Simulation summary

With LDA, we obtain for NaYO2 (P63/mmc) (at 10 GPa) a calculated minimum direct band gap of 4.393 eV. Calculations on Ba2IrO4 (P2/m) with HSE06 yield a V/N of 19.1 Å3/atom. With r²SCAN, we obtain for Al8Ni2Nb (Immm) ((100)-plane biaxial strain: +3%) an E_strain of 15.76 meV per atom and an average in-plane stress (tensile positive) of 5.457 GPa. Calculations on SnCaN2 (P4/nmm) with LDA yield a V/N of 15.2 Å3/atom. With HSE06, we obtain for Bi3CuRh4La2 (P-4m2) (remark: without LO-TO splitting) an ω_max(Γ) of 206 cm-1. With PBEsol, we obtain for GeSi3C3 (R3m) (under an applied pressure of 5 GPa) a V/N of 11.6 Å3/atom. With MACE-MPA-0 (machine-learned potential), we obtain for Al6AgNiRh4 (C2/m) a bulk elastic modulus of 172 GPa. Calculations on AuSr2LiO4 (P4/mmm) ((001)-plane biaxial strain: +2%) with PBEsol yield a hole effective mass (harmonic mean over directions) of 1.295 m₀, an E_strain of 9.145 meV per atom and an average in-plane stress (tensile positive) of 5.252 GPa.